Computed values

With rev-vdW-DF2, we obtain for the band of the O-H stretch of weakly hydrogen-bonded OH bonded to Si (the lower in wavenumber of 2 such; one mode per cell) at the reacting site before the step O-H* + Hf(MeCp)2Me(OMe) → O-Hf(MeCp)2(OMe)* + CH4 on SiO2(101) (α-cristobalite, 4.9 single silanols/nm²) (1.6 nm² cell) (remark: not checked against measurements) an IR intensity per cell with the field normal to the surface of 17 km/mol.
With r2SCAN, we obtain for a vacancy on the N sublattice next to Mg incorporated on the B sublattice (VN–MgB) in h-boron nitride (at the measured lattice, charge 0) (remark: the vacancy's electrons may be shared out unevenly) a mean QTAIM charge q(B) of 2 atoms 1.9 Å from the centre of the defect of 1.44 e, a mean QTAIM charge q(N) of 2 atoms 2.2 Å from the centre of the defect of -2.20 e, a mean QTAIM charge q(N) of 2 atoms 2.5 Å from the centre of the defect of -2.20 e, a mean QTAIM charge q(B) of 2 atoms 2.7 Å from the centre of the defect of 2.21 e, a net Bader charge of one nitrogen atom located 2.9 Å from the centre of the defect of -2.27 e and a net Bader charge of one boron atom located 3.0 Å from the centre of the defect of 2.20 e.
Calculations on an O atom (bonded to 3 Ga; 3.45 Å from the defect) at an O vacancy (charge +2; the missing O was bonded to 3 Ga; nearest metals Ga at 2.2 Å, Ga at 2.5 Å, Ga at 2.6 Å, Ga at 2.8 Å and Ga at 3.1 Å) in amorphous In-Ga mixed oxide with a molar In-to-Ga ratio of 2:1 with r2SCAN (remark: not checked against measurements; a learned potential made the glass; the structure isn't a minimum in HSE06; without the cell's charged background, about 0.2 eV higher per unit of positive charge; with the core hole its sign may differ) yield an initial-state chemical shift of the O 1s binding energy from its mean in the defect-free film of 0.77 eV and an O 1s binding energy shift without final-state effects, relative to the same atom in the absence of the defect of -0.13 eV.
Calculations on an O vacancy with added 2 F near the interface of SiO2 on the polar faces of 4H-SiC (0.7 Å into the amorphous SiO2 from interface 2, the C face, (000-1), of 4H-SiC against SiO2) with TASK (remark: one site in one model; shallow levels aren't counted; its depth differs with its charge) yield a stable charge state q at E_F = E_V (4H-SiC) of 0.00 e and a thermodynamically stable charge state with the Fermi level at the 4H-SiC CBM of -2 e.
Calculations on the reaction OH* + tBuOH → OtBu* + H2O (surface group's replacement) on OH-covered wurtzite ZnO(0001) with 5.6 bridging OH groups per nm² (1.08 nm² cell) with rev-vdW-DF2//r2SCAN+rVV10 (remark: not checked against measurements; the polar slab has an unscreened field) yield an adsorption energy prior to reaction, negative for binding of -1.11 eV and an energy of reaction from isolated reactants to isolated products, at the best site identified of -0.10 eV.
With PBEsol, we obtain for the band of the antisymmetric C-H stretch of CH3 bonded to Si (6 modes per cell) at the reacting site after the step O-H* + SiMe3(NMe2) → O-SiMe3* + HNMe2 on Si0.5Ge0.5(100) with each dimer bearing OH at its Si end and H at its Ge end, on alternating sides from dimer to dimer along the row (1.2 nm² cell) (remark: not checked against measurements; one random arrangement of the alloy; the product may have lower forms) an IR intensity per cell with the field normal to the surface of 5.7 km/mol.
Calculations on C_O with added F near the a-HfO2/a-InGaZnO4 interface (0.9 Å into the amorphous InGaZnO4 from interface 1) with HSE06 (remark: one site in one model; includes a wider rearrangement of the stack; its depth differs with its charge; an unsure charge correction; not checked against measurements) yield a reaction energy of passivation with F2 as the atomic reservoir, E_F at midgap of amorphous InGaZnO4 (negative if exothermic) of -3.88 eV and a passivation reaction energy at the midgap Fermi level of amorphous InGaZnO4, HF consumed and 1/2 H2 formed (negative if exothermic) of -0.97 eV.
With ωB97X-D3(BJ), we obtain for gas-phase Ir(Me-amd)(CO)2 + O -> Ir(CH3NC(CH2)NCH3)(CO)2 + OH (Me-amd: N,N'-dimethylacetamidinate) a first reactant's reacting C–H bond length of 1.10 angstrom, a C–H Mayer bond order in the first reactant (reacting bond) of 0.94, a net charge on the Ir atom in reactant 1 by Hirshfeld partitioning of 0.06 e and a q(C) at the reaction center of reactant 1 (Hirshfeld) of -0.10 e.
Calculations on an O atom (of a hydroxyl; neighbours In at 2.20 Å (which has 6 O), In at 2.21 Å (6 O), In at 2.38 Å (5 O); H at 0.967 Å; 0.97 Å from the defect) at interstitial H (charge +1; as a hydroxyl; nearest metals In at 2.6 Å, In at 2.7 Å, In at 2.7 Å, In at 3.0 Å and In at 3.1 Å) in a-InGaZnO (In:Ga:Zn = 4:1:1) with r2SCAN with a full core hole (remark: such values missed their lab check; a learned potential made the glass) yield an oxygen K-edge absorption threshold shift ΔE relative to the same atom in the absence of the defect of 1.78 eV and a centre-of-gravity shift of the O K-edge absorption spectrum with respect to the same atom in the defect-free cell of 0.94 eV.
With harmonic transition-state theory on RPBE//rev-vdW-DF2, we obtain for the elementary step CH2CO* + * → CH2C* + O* on Rh(100) a log10 k_f(200 °C) in s⁻¹ of 0.9, a log10 k_f(300 °C) in s⁻¹ of 3.1, a log10 k_f(400 °C) in s⁻¹ of 4.6, a log10 of the backward rate constant in site⁻¹ s⁻¹ at 300 °C and unit coverages of 2.8 and a log10 of the fraction of gas-phase collisions with the surface that lead to reaction at 300 °C of -4.9.
Calculations on randomly placed Cu atoms on Hf sites in HfN in Fm-3m (2.9 per 100 lattice sites, or 6% of the Hf sites) with PBEsol yield a typical Cu–Cu NN distance of 4.46 angstrom, a typical d_NN(Cu→Hf) of 2.79 angstrom, a typical d_NN(Cu→N) of 2.05 angstrom, a typical Hf–Hf NN distance of 3.13 angstrom, a typical d_NN(Hf→N) of 2.22 angstrom and a typical N–N NN distance of 3.11 angstrom.
With r2SCAN on HSE06 geometries, we obtain for a substitutional Se dopant next to a substitutional Al dopant (SeSi–AlSi) in silicon (charge 0, spin 1/2, about C3v symmetry, nucleus: Si with 4 Si at 2.36 Å, 3.86 Å from the atom with the most spin, mean of 3 alike) (remark: probably depends on the cell's size) a net unpaired spin inside the atomic Voronoi polyhedron of 0.009 electrons.